Simulation summary

FeNiS2 (Fd-3m, cubic)
functional: PET-OMat-S (machine-learned potential)
lowest optical phonon frequency at Γ (imaginary shown as negative): -99.68 cm^-1

TiS2 (P-3m1, trigonal)
functional: r²SCAN+rVV10
lowest optical phonon frequency at Γ (imaginary shown as negative): 147.9 cm^-1

Ta3Ti5Si8 (Pmm2, orthorhombic)
functional: PET-OMat-S (machine-learned potential)
remark: without LO-TO splitting
highest optical phonon frequency at Γ: 404 cm^-1

InAl5P6 (Cm, monoclinic), -2% [010] uniaxial strain
functional: GFN1-xTB (tight binding)
volume per atom: 22.1 Å3/atom

PdCu5Sn2 (Pm)
functional: SevenNet-0 (machine-learned potential)
E_form: -0.12 eV/atom

hcp Fe (P6_3/mmc, hexagonal), ε_biax = +1% in the (0001) plane
functional: optB88-vdW
lowest optical phonon frequency at Γ (imaginary shown as negative): 234.8 cm^-1

ordered AlP0.5As0.5 (P3m1, trigonal)
functional: SevenNet-0 (machine-learned potential)
bulk elastic modulus: 80 GPa

LaYNb2O8 (I-4, tetragonal)
functional: GGA-PBE
remark: doubtful
orientationally averaged effective hole mass (harmonic average): 2.194 m_e